## Ti<sub>6</sub>CON [P4<sub>2</sub>nm]
HSE06 hybrid DFT results
calculated band gap E<sub>g</sub>: 0.00 eV

## ZnAs<sub>2</sub>(001) [P4<sub>3</sub>2<sub>1</sub>2], 19.3 Å film
HSEsol results
remark: doubtful: it includes the strain energy of another functional's geometry
E<sub>surf</sub>: 0.45 J m⁻²

## Se<sub>2</sub>O [C2]
r²SCAN+rVV10 results
V/N: 19.8 Å3/atom

## Ni2AuInSb [P3m1], (11-20) surface, 4.2 Å film
DFT (PBEsol) results
remark: doubtful
DOS near E<sub>F</sub> (about ±0.2 eV): 0.820 states/eV per atom

## Hf<sub>2</sub>SSe<sub>3</sub>, Te incorporated on the Se sublattice (TeSe) (site 1 of 3) in a sheet, 1 in 18
DFT-LDA results
ionization potential: 5.81 eV

## tetragonal CeC<sub>2</sub> [I4/mmm]
DFT (PBEsol) results
average band velocity magnitude at E<sub>F</sub>: 1.935 10⁵ m/s

## Mg2Al2S2Se3, neutral Al-on-Mg antisite in a sheet, 36-atom cell
HISS results
remark: doubtful
E<sub>vac</sub> − E<sub>F</sub>: 2.71 eV

## PbC<sub>2</sub>N<sub>2</sub>S<sub>2</sub> [C2/c], neutral interstitial N (N<sub>i</sub>), 28-atom cell, from the pure elements
r²SCAN+rVV10 results
defect formation enthalpy ΔH<sub>f</sub>: 2.02 eV

## HfV<sub>2</sub>O<sub>6</sub>(110) [C2/m], 9.7 Å film
AM05 results
ionization potential: 4.26 eV

## weissbergite (TlSbS2) [P-1], (100) surface, 8.6 Å film
DFT-LDA results
remark: doubtful: it includes the strain energy of another functional's geometry
E<sub>surf</sub>: 0.26 J m⁻²

## MgCd<sub>4</sub>O<sub>5</sub> [I-4]
DFT (PBEsol) results
remark: doubtful: the gap is so narrow that the bands may be inverted
harmonic average of the effective mass of holes over crystal directions: 0.202 m_0

## Zr4GaSb [P4/mcc], Zn substituting for Ga, 1 in 4
r²SCAN+SOC results
DOS near E<sub>F</sub> (about ±0.4 eV): 0.688 states/eV per atom

## Sc<sub>3</sub>Cu<sub>4</sub>Sn<sub>2</sub> [P31m], Fe incorporated on the Cu sublattice (FeCu) (9-fold site), 1 in 12
DFT (PBEsol) results
substitutional energy: 1.06 eV

## Sc<sub>6</sub>AgTe<sub>2</sub>(10-10) [P-62m], 13.5 Å film
rev-vdW-DF2 results
DOS near E<sub>F</sub> (about ±0.2 eV): 1.345 states/eV per atom

## Pd<sub>6</sub>Ge<sub>2</sub>As [P31m], Si incorporated on the Ge sublattice (SiGe), 1 in 12
PET-MAD-S 1.6 (machine-learned potential) results
substitutional energy: -0.44 eV

## Sc5PS4 [Immm], (001) surface, 9.1 Å film
HISS results
E<sub>vac</sub> − E<sub>F</sub>: 2.97 eV

## TaPd2 [Immm], Fe substituting for Pd, 1 in 18
r2SCAN meta-GGA results
substitutional energy: 1.33 eV

## barytocalcite BaCaC2O6
r2SCAN meta-GGA results
minimum interatomic distance: 1.265 angstrom

## Ba<sub>5</sub>SrMg<sub>4</sub> [P4/mmm], Sn incorporated on the Mg sublattice (SnMg) (site 1 of 2), 1 in 16
r2SCAN meta-GGA results
cell length a: 4.381 angstrom
average distance from the dopant site to its 8 nearest neighbors: 3.697 angstrom
change in average atomic volume: -0.638 %

## ScIn<sub>2</sub>AlN<sub>4</sub> [I-4]
r2SCAN meta-GGA results
calculated band gap E<sub>g</sub>: 2.07 eV

## ScAu<sub>2</sub>AgGa<sub>2</sub>(11-20) [P-3m1], 4.4 Å film
HSE06 hybrid DFT results
remark: doubtful: it includes the strain energy of another functional's geometry
E<sub>surf</sub>: 1.00 J m⁻²

## InGaZnO4 [R3m]
vdW-DF3-opt1 results
calculated largest energy gap near the Fermi level: 1.149 eV
calculated highest occupied to lowest unoccupied eigenvalue gap: 1.149 eV
measured: InGaZnO4 (R-3m): band gap = 3.5 eV (single crystal)

## Sr4Ag [I4/m]
PET-OMat-S (machine-learned potential) results
elastic stiffness constant C<sub>44</sub>: 6.20 GPa
Poisson's ratio (Voigt–Reuss–Hill average): 0.315
aggregate compressional wave velocity V<sub>P</sub>: 2.628 km/s
transverse acoustic velocity v<sub>T</sub> in polycrystalline form: 1.367 km/s
elastic Debye temperature θ<sub>D</sub>: 128.0 K

## MnFe3Se4F4 [P3m1]
TM results
remark: doubtful: it includes the strain energy of another functional's geometry
E<sub>form</sub>: -1.01 eV per atom

## B1 KH, Na incorporated on the K sublattice (NaK), 1 in 16
DFT (PBEsol) results
substitutional energy: 0.24 eV

## Li<sub>2</sub>SnGeS<sub>4</sub> [Cm]
r²SCAN0 results
calculated largest energy gap near the Fermi level: 3.581 eV
calculated highest occupied to lowest unoccupied eigenvalue gap: 3.581 eV

## InAlGa2P3As [Pm, monoclinic]
HSE06 hybrid DFT results
calculated band gap E<sub>g</sub>: 1.87 eV

## TiRh<sub>2</sub>, slab model of the (010) surface, about 8 Å thick
HISS results
calculated band gap E<sub>g</sub>: 0.00 eV

## MgRuIn2 [Cmcm], (110) surface, 9.7 Å film
HSE06 hybrid DFT results
DOS near E<sub>F</sub> (about ±0.2 eV): 0.477 states/eV per atom

## InGa2B2P5 [R3m], (11-20) surface, 5.4 Å film
DFT-LDA results
remark: doubtful: the cells may differ in a second way, such as a distortion that only some of them made, so their differences needn't come from the stated change
calculated band gap E<sub>g</sub>: 0.17 eV

## VPd(110) [Pnma], 3.9 Å film
DFT (PBEsol) results
avg. NN distance r<sub>NN</sub>: 2.351 angstrom
film thickness t from the outermost nuclear positions: 2.780 angstrom
minimum interatomic distance: 2.158 angstrom

## Zr<sub>3</sub>Sn(111) [Pm-3m], 7.6 Å film
HSE06 hybrid DFT results
DOS near E<sub>F</sub> (about ±0.2 eV): 1.014 states/eV per atom